Computed values

formula & space group & case & functional & calculated band gap [eV] \\
\hline
WMo2O6 & P42/mnm & (001) surface, 8.1 Å film & DFT-PBEsol & 0.00 \\
Ir2Al8Ge & C2/m & - & DFT-HSE06 & 0.00 \\
cubic Cs2CeCl6 & Fm-3m & - & HISS & 4.00 \\
LaNiGe$_{3}$ & #107 & - & HISS & 0.00 \\